| formula | system | method | B-O distance (bond to the leaving group) [Å] |
|---|---|---|---|
| intermediate in the aqueous cleavage of the B-O bond of B(OH)2-OSi(OH)3 (a cluster model of borosilicate glass) by OH⁻ | no further explicit waters, etchant at 1 mol/L, associative path; at this point: adduct | B3LYP-D4/C-PCM | 1.499 |